Calculated properties

An In atom (with a share of the trapped electrons; neighbours O at 2.09, 2.18, 2.28 and 2.44 Å; nearest metal Zn at 2.54 Å; 4.86 Å from the defect) at an O vacancy holding one H (charge -1; as H on metal; the missing O was bonded to 1 Ga and 3 Zn; nearest metals Zn at 1.8 Å, Zn at 1.9 Å, Zn at 2.0 Å, Ga at 3.0 Å and In at 3.3 Å) in amorphous InGaZnO4 was studied in r2SCAN (remark: not checked against measurements; a learned potential made the glass; it may ionize in a larger cell; metals trap two of the electrons, and in HSE06 such forms are almost never as stable as charge +1; without the cell's charged background, about 0.2 eV higher per unit of positive charge; with the core hole its sign may differ), where its initial-state In 1s binding-energy shift (relative to its element's mean in the defect-free film) equals -0.11 eV and its initial-state In 1s binding-energy shift (relative to the same atom without the defect) equals -0.38 eV. Within ωB97M-V/SMD//B3LYP-D4, the intermediate in the aqueous oxidation of the Si-C bond of SiF3-CH3 (a cluster model of a low-k organosilicate) by H2SO5 (3 further explicit waters, etchant at 1 mol/L, its parts already together, multistep oxidation; at this point: adduct) is found to have a Si-C Wiberg bond order (bond to the leaving group) of 0.80, an intrinsic atomic orbital charge on the central Si of 1.89 e, an intrinsic atomic orbital charge on the leaving C of -0.93 e and a Si-O Wiberg bond order (new bond) of 0.62. the reaction CHCH(CH)O* + O* → CHCH(C)O* + OH* on the Ir(211) surface was studied in harmonic transition-state theory on RPBE//rev-vdW-DF2, where its log10 of the forward rate constant in s⁻¹ (200 °C, per site at unit coverages) equals -5.4, its log10 of the forward rate constant in s⁻¹ (300 °C, per site at unit coverages) equals -2.2, its log10 of the forward rate constant in s⁻¹ (400 °C, per site at unit coverages) equals 0.1 and its log10 of the backward rate constant in s⁻¹ (300 °C, per site at unit coverages) equals -1.4. Within optB88-vdW//rev-vdW-DF2, the reaction Al(CH3CH(CH2)CH3)2* → Al(CH3CH(CH2)CH3)* + CH3CH(CH2)CH3* on Al/Co-terminated CoAl(110) (remark: this method puts whole depositions too far uphill) is found to have a reaction energy (each species adsorbed separately) of -0.13 eV. The point defect V_Ru[0] in intermetallic RuTi in Pm-3m (chemical potentials bounded by the elemental phases or spontaneous vacancy formation, competing compounds not considered) was studied in optB86b-vdW on r²SCAN geometries (remark: not checked against measurements), where its formation energy (Ru-rich) equals 2.67 eV and its formation energy (Ti-rich) equals 1.14 eV. Within PBE0-D3(BJ)//ωB97X-D3(BJ), the gas-phase ion-pair formation e⁻ + PCl2(NEt2) → PCl2⁻ + NEt2⁺ (rearranged) + e⁻ (remark: not checked against measurements) is found to have a thermochemical threshold energy at 0 K of 6.63 eV. Vacancy-mediated O diffusion on the N sublattice in wurtzite GaN (path: the lowest for long-range travel within one plane, charge +2) was studied in PBEsol (remark: the pair may not be bound; not checked against measurements), where its migration barrier equals 3.71 eV. A vacancy on Al's site in α-Al2O3 in R-3c (charge -3, no free-carrier scattering, 1e20 defects/cm³, averaged over directions) was studied in PBEsol (partly with r²SCAN force constants) + T-matrix and Boltzmann transport (remark: the same calculation in r2SCAN missed its lab check on dopants that give free carriers; the defect's scattering is probably a little low; the change in the bonds probably reaches beyond the atoms calculated; a lower structure may have been missed; this charge state may not be the stable one), where its lattice thermal conductivity at 200 K equals 46.1 W/(m K), its lattice thermal conductivity at 400 K equals 20.5 W/(m K) and its lattice thermal conductivity at 600 K equals 13.9 W/(m K).